Calculated properties

| formula | symmetry | case | method | result |
|---|---|---|---|---|
| RhSnTe | No. 14 | biaxial ε∥ = -1.5%, (010) plane | HSE | a-axis length 6.576 Å; b 6.661 Å; unit-cell edge length c 6.665 Å; ρ_calc 8.940 g/cm^3; ⟨dNN⟩ 2.603 Å; shortest Te–neighbor distance in the first coordination shell 2.637 Å |
| W3Ag2Ni | No. 123 | - | HSE | elastic stiffness coefficient c33 298.3 GPa; elastic stiffness coefficient c44 111.5 GPa; VRH Poisson's ratio 0.360; polycrystalline P-wave velocity 4.564 km s⁻¹; isotropic aggregate VS 2.136 km s⁻¹; Debye temperature ΘD from the average sound velocity 289.6 K |